DFT results

## atomic N on the Sc-terminated ScSi(010) surface, axes c < a < b, the most weakly bound atom of an adsorbed layer of 10.3 N atoms/nm² (6 per cell), with the others left on the surface, most stable site
rev-vdW-DF2 results
N height above the topmost atoms of the clean surface: 0.73 angstrom
r(N–nearest Si): 1.78 angstrom
r(N–nearest Sc): 2.26 angstrom
distance between N and its nearest N neighbour in the adsorbed layer: 2.80 angstrom
Bader effective charge of N: -2.08 e

## subsurface nitrogen occupying an interstitial position in Ru(10-11), 1.5 N atoms/nm², most stable site up to 2.15 Å deep
rev-vdW-DF2 results
N height above the topmost atoms of the clean surface: -0.79 angstrom
r(N–nearest Ru): 1.86 angstrom
Bader effective charge of N: -0.92 e